DFT results

| Formula | System | Theory | Remark | Result |
|---|---|---|---|---|
| hydroxylated monoclinic-phase HfO2 (-111), OH site density 2.3 per nm² terminal plus 2.3 per nm² bridging | reaction O-Ti(OiPr)3* + H2O → O-Ti(OH)(OiPr)2* + iPrOH (co-reactant's ligand exchange; following O-H* + Ti(OiPr)4 → O-Ti(OiPr)3* + iPrOH; the grafted Ti is bonded to two O of the surface), 1.31 nm² slab cell | transition-state theory on ωB97M-V//r2SCAN+rVV10 | r2SCAN+rVV10 missed its lab check on barriers; the barrier may be largely the molecule's release from another site | log10 of the gas-surface reaction rate in s⁻¹ per free site at a reactant gas pressure of 1 Torr and 300 °C -1.7; log10 of the gas-surface reaction rate in s⁻¹ per free site at a reactant gas pressure of 1 Torr and 400 °C -1.2; log10 of the surface reaction rate constant in s⁻¹, starting from the adsorbed state, at 100 °C -8.7; log10 of the surface reaction rate constant in s⁻¹, starting from the adsorbed state, at 200 °C -4.2; log10 of the surface reaction rate constant in s⁻¹, starting from the adsorbed state, at 300 °C -1.2; log10 of the surface reaction rate constant in s⁻¹, starting from the adsorbed state, at 400 °C 0.9 |
| α-cristobalite SiO2(101) with 4.9 single silanols per nm² | Si atom (in a molecule with no bond to the surface; bonded to H, 2 O and C) of intact adsorbed SiHMe(OEt)2, coverage 0.61 per nm² | r2SCAN ΔSCF on r2SCAN+rVV10 geometries | not checked against measurements | core-level Si 2p3/2 binding-energy shift (relative to Si bonded to H, 2 O and C in gaseous SiHMe(OEt)2) 0.59 eV; initial-state part of the Si 2p3/2 shift (relative to Si bonded to H, 2 O and C in gaseous SiHMe(OEt)2) 1.19 eV; final-state (screening) part of the Si 2p3/2 shift (relative to Si bonded to H, 2 O and C in gaseous SiHMe(OEt)2) -0.60 eV |